Q: What does PET-OMat-S (machine-learned potential) give for Ga$_5$Au [No. 189]?
A: The E$_{form}$ is 0.0 eV per atom.

Task: estimate the HISS result for TlSiS$_3$ [No. 162] (biaxial ε$_∥$ = +1%, (0001) plane).
Answer: theoretical bandgap 1.1 eV

Q: What does hybrid DFT (HSE06) give for CaAgSiGe2 [I4mm]?
A: The theoretical bandgap is 0.0 eV.

Q: What does DFT (r2SCAN) give for Mo$_2$O$_2$IBr$_3$ [No. 1] (remark: doubtful)?
A: The magnetization M is 0.3 μB per atom.

Task: estimate the DFT (r2SCAN) result for diamond cubic Sn (+4.5% [110]/[001] shear strain).
Answer: electronic density of states near the Fermi level (within about 0.2 eV) 0.047 states/eV per atom, E$_{strained}$ − E$_{unstrained}$ 6.811 meV per atom and σ$_{shear}$ 1.358 GPa

Task: estimate the r2SCAN+rVV10 result for MoV$_2$TiO$_6$ [No. 146] (remark: doubtful: it includes the strain energy of another functional's geometry).
Answer: E$_{form}$ -2.7 eV per atom

Task: estimate the HISS result for V2O5 [P-1] (remark: doubtful: it relaxed to a cell whose proportions differ from the given one's by over 8%).
Answer: theoretical bandgap 4.4 eV
As measured, V2O5 (Pmmn) has a band gap of 2.24 eV (single crystal, semiconducting state).

Q: What does hybrid DFT (HSE06) give for NbTiZr$_2$N$_4$ [No. 156]?
A: The electronic density of states near the Fermi level (within about 0.2 eV) is 0.326 states/eV per atom.

Q: What does DFT (r2SCAN) give for Sn$_8$GeSi [No. 82] (remark: without LO-TO splitting)?
A: The highest Γ-point phonon frequency is 324 cm^-1.

Task: estimate the r2SCAN+SOC result for Hg3PbS3Te [Pmn21].
Answer: cell volume per atom 28 Å^3/atom

Task: estimate the rSCAN result for PtRuW$_2$ [No. 65].
Answer: electronic density of states near the Fermi level (within about 0.2 eV) 0.534 states/eV per atom and ⟨v$_F$⟩ 5.749 10⁵ m/s

Task: estimate the DFT (r2SCAN) result for Cu$_3$AgIr [No. 8] (biaxial ε$_∥$ = +1.2%, (001) plane) (remark: without LO-TO splitting).
Answer: highest Γ-point phonon frequency 244 cm^-1